Simulation summary

| compound | symmetry | system | functional | result |
|---|---|---|---|---|
| NiCuAl3 | P3m1 | Co substituting for Ni, 25% Co | LAK | density of states within about 0.4 eV of the Fermi level 0.226 states/eV per atom |
| α-OSn | - | 2D sheet, 1 monolayer | PBE+D3(BJ) | cleavage energy 0.55 J/m² |